DFT results

Pca2_1 HfO2:(La,Si) with 12.5% La and 6.25% Si on the cation sublattice and 3.12% charge-compensating V_O on the O sublattice, 0 GPa, Hf26La4Si2O62 quasirandom supercell, single configuration by r2SCAN+rVV10 -> cell volume per cation 34.40 Å3, average polar anion displacement relative to the fluorite structure 0.241 Å
TiN(001)/a-ZrO2/TiN(001) MIM structure with 5.2 added oxygen atoms per nm², O atom (bonded to 3 Zr at 2.07 to 2.23 Å; 0.6 Å from the defect's centre; 4.5 Å into the amorphous ZrO2 from the electrode's outer plane) at an O vacancy (3.9 Å into the amorphous ZrO2 from the electrode's outer plane) in a stack by r2SCAN ΔSCF (remark: atoms' shifts narrowly missed their lab check; one small model of the interface; includes a wider rearrangement of the stack; atoms move off their sites; the defect has rebonded away from its first site) -> O 1s binding energy shift with respect to the same atom without the defect 0.37 eV